DFT results

r2SCAN meta-GGA run on Pca2₁ Hf0.5Zr0.5O2 with 6.25% Mn on cation sites, compensated by vacancies on 3.12% of O sites, fully relaxed, one Hf15Zr15Mn2O62 SQS, lowest unconstrained polarization switching pathway found for 32 f.u. (remark: not checked against measurements) finished: switching barrier = 37.4 meV per formula unit